First-principles data

formula & system & method & remark & formation enthalpy change of the defect in charge state +1 with uniaxial loading along [100] to -1% strain, preferred orientation, Fermi energy at the valence-band edge [meV] \\
\hline
4H-SiC & (B_C + B_C) complex, in its lowest form at each charge & HSE06 & a charge isn't stable at this strain; not checked against measurements & -28 \\